First-principles data

- amorphous-phase InGaZnO$_4$, O atom (neighbours In at 2.07 Å (which has 5 O), Zn at 2.08 Å (4 O), In at 2.12 Å (5 O); 2.0 Å from the defect) at an O vacancy holding one H (charge -1; as H on metal; the missing O was bonded to 3 In and 1 Zn; nearest metals Zn at 1.5 Å, Zn at 1.7 Å, Zn at 1.8 Å, Zn at 2.4 Å and Zn at 3.2 Å): HSE06 ΔSCF on r2SCAN geometries (remark: not checked against measurements; a learned potential made the glass; metals trap two of the electrons, and in HSE06 such forms are almost never as stable as charge +1; includes a lasting rearrangement of the glass; without the cell's charged background, about 0.2 eV higher per unit of positive charge) O 1s XPS binding energy shift vs. the mean over O atoms in the defect-free film -1.24 eV